When Ag2CuAl2 (R3m) is calculated with GGA-PBEsol (remark: without LO-TO splitting), the top optical phonon is 338 cm-1. We ran EAM (force field) on TiAgAl2 (I-4m2) (remark: doubtful: it relaxed to a cell whose proportions differ from the given one's by over 8%; without LO-TO splitting) and found that its top optical phonon is 264 cm-1. We ran Stillinger-Weber (force field) on ordered Cd₀.₄Hg₀.₆Te (Imm2, #44) (remark: without LO-TO splitting) and found that its top optical phonon is 193 cm-1. We ran GGA-PBEsol on Co8Ga (I4/mmm) (remark: without LO-TO splitting) and found that its top optical phonon is 289 cm-1. We ran SevenNet-0 (machine-learned potential) on ZrNbO4 (I41md) (remark: without LO-TO splitting) and found that its top optical phonon is 576 cm-1. We ran SevenNet-0 (machine-learned potential) on LaSbP2 (Cm) (remark: without LO-TO splitting) and found that its top optical phonon is 273 cm-1. We ran SevenNet-l3i5 (machine-learned potential) on Cs2GeF2Cl4 (I4/mmm) (remark: without LO-TO splitting) and found that its top optical phonon is 530 cm-1. When Cd₂HgSSe₂ (I-4m2, #119) is calculated with GGA-PBEsol (remark: without LO-TO splitting), the top optical phonon is 252 cm-1. We ran GGA-PBEsol on HgInPSe (R3m, #160) (remark: without LO-TO splitting) and found that its top optical phonon is 301 cm-1. We ran PET-OMat-S (machine-learned potential) on Co5Pd (P-3m1) (remark: without LO-TO splitting) and found that its top optical phonon is 261 cm-1. We ran GGA-PBEsol on PdAu₈ (I4/mmm, #139) (remark: without LO-TO splitting) and found that its top optical phonon is 154 cm-1. When CdSiPAs (Cc) is calculated with PET-OMat-S (machine-learned potential) (remark: without LO-TO splitting), the top optical phonon is 451 cm-1. When SrSc4Zn5 (P4/mmm) is calculated with PET-OMat-S (machine-learned potential) (remark: without LO-TO splitting), the top optical phonon is 207 cm-1. When Ba₄PbAt₄ (C2/m, #12) is calculated with GGA-PBEsol (remark: without LO-TO splitting), the top optical phonon is 100 cm-1. We ran EAM (force field) on TiCoNiCu (P4mm, #99) (remark: without LO-TO splitting) and found that its top optical phonon is 269 cm-1. We ran GGA-PBEsol on MgFe₄Rh₅ (P4/mmm, #123) (remark: without LO-TO splitting) and found that its top optical phonon is 315 cm-1. When Nb₃Ru₄Al (P4/mmm, #123) is calculated with GGA-PBEsol (remark: without LO-TO splitting), the top optical phonon is 358 cm-1. We ran PET-OMat-S (machine-learned potential) on SrCuAs (P-6m2, #187) (remark: without LO-TO splitting) and found that its top optical phonon is 196 cm-1. We ran GGA-PBEsol on RhCo2Ni (P3m1) (remark: without LO-TO splitting) and found that its top optical phonon is 304 cm-1. When Ag2Cu5 (R-3m) is calculated with MACE-MPA-0 (machine-learned potential) (remark: without LO-TO splitting), the top optical phonon is 233 cm-1. When Ba₂TaO₄ (I4/mmm, #139) is calculated with SevenNet-0 (machine-learned potential) (remark: without LO-TO splitting), the top optical phonon is 452 cm-1. We ran SevenNet-0 (machine-learned potential) on Rh₈Pt (I4/mmm, #139) (remark: without LO-TO splitting) and found that its top optical phonon is 212 cm-1. We ran PET-MAD-S 1.6+D3(BJ) (machine-learned potential) on HfNAt (Pmmn) (remark: without LO-TO splitting) and found that its top optical phonon is 672 cm-1. When HfFeIrGa (F-43m) is calculated with GGA-PBEsol (remark: without LO-TO splitting), the top optical phonon is 224 cm-1.